| Crystal | Symmetry | System | Functional | Remark | Surface energy per unit area [J m-2] |
|---|---|---|---|---|---|
| Bi₃AsSe₃ (0 1 0) surface | No. 11 | 4.2 Å slab | DFT-r2SCAN | - | 0.23 |
| Sn₂OFBr (1 1 0) surface | No. 67 | 5.1 Å slab | r2SCAN+D3(BJ)-ATM | - | 0.23 |
| zircon-type ytterbium orthovanadate (1 0 0) surface | - | 7.0 Å slab | DFT (LDA) | doubtful: it includes the strain energy of another functional's geometry | 0.68 |
| LaRhIn (10-10) surface | No. 189 | 13.1 Å slab | MS0 | doubtful: it includes the strain energy of another functional's geometry | 1.06 |
| ScAgGe (10-10) surface | No. 189 | 19.7 Å slab | DFT-PBEsol | - | 1.49 |
| UIrAl (10-10) surface | No. 189 | 5.9 Å slab | DFT-r2SCAN | doubtful: it includes the strain energy of another functional's geometry | 1.69 |
| Zr₃TiN₄ (1 0 0) surface | No. 139 | 11.2 Å slab | vdW-DF2 | doubtful: it includes the strain energy of another functional's geometry | 1.18 |
| CaMg2Ir | Cmcm | (110) surface, 11.7 Å film | r2SCAN+SOC | doubtful: it includes the strain energy of another functional's geometry | 1.09 |
| SrCo₂Ga₂ (1 0 0) surface | No. 139 | 6.2 Å slab | HISS | doubtful: it includes the strain energy of another functional's geometry | -0.06 |
| Ir₃Rh (0001) surface | No. 194 | 4.4 Å slab | HSEsol | doubtful: it includes the strain energy of another functional's geometry | 2.71 |
| Cd₃S₂Se (10-10) surface | No. 186 | 3.6 Å slab | DFT-r2SCAN | - | 0.32 |
| La₃GeS₂ (0 0 1) surface | No. 71 | 12.5 Å slab | r2SCAN+rVV10 | - | 1.03 |
| TiRu₂Al (1 1 0) surface | No. 123 | 8.5 Å slab | PET-OMat-S (machine-learned potential) | - | 2.35 |
| LaBi₂Sb₂ (0 0 1) surface | No. 63 | 4.7 Å slab | DFT-PBEsol | - | 0.58 |
| Y₂Ni₂Cu₃ (1 0 0) surface | No. 12 | 13.2 Å slab | rev-vdW-DF2 | doubtful: it includes the strain energy of another functional's geometry | 1.27 |
| CsPdBr₃ (0 1 0) surface | No. 12 | 10.7 Å slab | mBEEF | doubtful: it includes the strain energy of another functional's geometry | 0.08 |